compound; space group; theory; calculated E_gap [eV]
GaAl2P3; Imm2; BLYP+D3(BJ); 1.81